Calculated properties

1. amorphous carbon-doped silicon oxide (SiCOH) with a methyl/Si molar ratio of unity (represented by Si₂₂C₂₂O₃₃H₆₆), reaction Si-O + HF → Si-F + H-O of one molecule with one Si-O bond, at one 1.63 Å bond picked as typical, with the attacked Si bonded to 3 O and 1 C, and the leaving O to 2 Si at an angle of 133° to the bond: PBE0-D3(BJ) on r2SCAN+rVV10 geometries (remark: not checked against measurements; the glass is a bond-switching model) pre-reaction complex (PRC) formation energy from the free gas molecule and the empty glass host -0.17 eV
2. a-Al₂O₃, reaction Al-O + HF → Al-F + H-O of one molecule with one Al-O bond, at one 1.85 Å bond picked for a low transition state, with the attacked Al bonded to 5 O, and the leaving O to 3 Al at angles of 92° and 145° to the bond: PBE0-D3(BJ) on r2SCAN+rVV10 geometries (remark: not checked against measurements; a learned potential made the glass; the search is unsure in glasses with a metal) pre-reaction complex (PRC) formation energy from the free gas molecule and the empty glass host -0.41 eV
3. a-HfSiO₄, reaction Hf-O + H2O → Hf-OH + H-O of one molecule with one Hf-O bond, at one 2.24 Å bond picked as typical, with the attacked Hf bonded to 6 O, and the leaving O to 1 Si and 2 Hf at angles of 104° and 127° to the bond: r2SCAN on r2SCAN+rVV10 geometries (remark: not checked against measurements; a learned potential made the glass; other bonds change too; the search is unsure in glasses with a metal) pre-reaction complex (PRC) formation energy from the free gas molecule and the empty glass host -0.64 eV
4. amorphous SiBCN with 8% H (modelled as Si28B24N54C8H10), reaction B-C + NH3 → B-NH2 + H-C of one molecule with one B-C bond, at one 1.57 Å bond picked as typical, with the attacked B bonded to 2 N and 1 C, and the leaving C to 2 B and 2 Si at angles of 108°, 113° and 114° to the bond: r2SCAN on r2SCAN+rVV10 geometries (remark: not checked against measurements; the glass is a bond-switching model; this glass's gap and easiest reactions may be those of defects) pre-reaction complex (PRC) formation energy from the free gas molecule and the empty glass host -0.01 eV
5. amorphous SiOCN with 11% H (modelled as Si40O40N18C10H14), reaction Si-O + NH3 → Si-NH2 + H-O of one molecule with one Si-O bond, at one 1.63 Å bond picked as typical, with the attacked Si bonded to 1 O, 2 N and 1 C, and the leaving O to 2 Si at an angle of 114° to the bond: PBE0-D3(BJ) on r2SCAN+rVV10 geometries (remark: not checked against measurements; the glass is a bond-switching model) pre-reaction complex (PRC) formation energy from the free gas molecule and the empty glass host -0.74 eV
6. B- and P-doped silica glass with B:P:Si = 3:2:14 (simulated as Si₂₈B₆P₄O₇₅), reaction Si-O + NH3 → Si-NH2 + H-O of one molecule with one Si-O bond, at one 1.66 Å bond picked for a low transition state, with the attacked Si bonded to 4 O, and the leaving O to 1 P and 1 Si at an angle of 123° to the bond: rev-vdW-DF2 on r2SCAN+rVV10 geometries (remark: not checked against measurements; the glass is a bond-switching model; other bonds change too; includes a lasting rearrangement of the glass) pre-reaction complex (PRC) formation energy from the free gas molecule and the empty glass host -0.68 eV
7. hydrogenated amorphous silicon-carbon alloy (a-SiC:H) with 42 at.% H (model composition Si₄₀C₄₄H₆₀), reaction Si-Si + NH3 → Si-NH2 + H-Si of one molecule with one Si-Si bond, at one 2.39 Å bond picked for a low product, with the attacked Si bonded to 1 H, 2 C and 1 Si, and the leaving Si to 2 C and 2 Si at angles of 95°, 115° and 130° to the bond: r2SCAN on r2SCAN+rVV10 geometries (remark: not checked against measurements; the glass is a bond-switching model; other bonds change too) pre-reaction complex (PRC) formation energy from the free gas molecule and the empty glass host 0.15 eV
8. Si₄₂C₁₀O₆₄ model of amorphous silicon oxycarbide containing 9 at.% carbon and no hydrogen, reaction Si-C + NH3 → Si-NH2 + H-C of one molecule with one Si-C bond, at one 1.94 Å bond picked for a low transition state, with the attacked Si bonded to 3 O and 1 C, and the leaving C to 4 Si at angles of 106°, 110° and 114° to the bond: rev-vdW-DF2 on r2SCAN+rVV10 geometries (remark: not checked against measurements; the glass is a bond-switching model) pre-reaction complex (PRC) formation energy from the free gas molecule and the empty glass host -0.67 eV
9. a-Al₂SiO₅, reaction Si-O + H2O → Si-OH + H-O of one molecule with one Si-O bond, at one 1.57 Å bond picked for a low transition state, with the attacked Si bonded to 4 O, and the leaving O to 1 Si and 1 Al at an angle of 147° to the bond: r2SCAN on r2SCAN+rVV10 geometries (remark: not checked against measurements; a learned potential made the glass; other bonds change too; the search is unsure in glasses with a metal) pre-reaction complex (PRC) formation energy from the free gas molecule and the empty glass host -0.79 eV
10. a-Si₂N₂O, reaction Si-N + HBr → Si-Br + H-N of one molecule with one Si-N bond, at one 1.87 Å bond picked for a low product, with the attacked Si bonded to 1 O and 3 N, and the leaving N to 3 Si at angles of 89° and 153° to the bond: r2SCAN+rVV10 (remark: not checked against measurements; a learned potential made the glass) pre-reaction complex (PRC) formation energy from the free gas molecule and the empty glass host 0.42 eV
11. Si₄₄N₆₂H₂₆ supercell representing amorphous SiN:H with 20 at% H, reaction Si-H + NH3 → Si-NH2 + H2 of one molecule with one Si-H bond, at one 1.48 Å bond picked as typical, with the attacked Si bonded to H at 1.48, N at 1.71, N at 1.75 and N at 1.75 Å, and the leaving H to 1 Si: r2SCAN on r2SCAN+rVV10 geometries (remark: not checked against measurements; the glass is a bond-switching model) pre-reaction complex (PRC) formation energy from the free gas molecule and the empty glass host 0.17 eV
12. carbon-bridged OSG (SiCOH) with bridging CH₂:O = 1:3 (model Si₃₂C₁₆O₄₈H₃₂), reaction Si-C + HF → Si-F + H-C of one molecule with one Si-C bond, at one 1.86 Å bond picked for a low transition state, with the attacked Si bonded to 2 O and 2 C, and the leaving C to 2 H and 2 Si at angles of 105°, 106° and 126° to the bond: r2SCAN on r2SCAN+rVV10 geometries (remark: not checked against measurements; the glass is a bond-switching model) pre-reaction complex (PRC) formation energy from the free gas molecule and the empty glass host -0.31 eV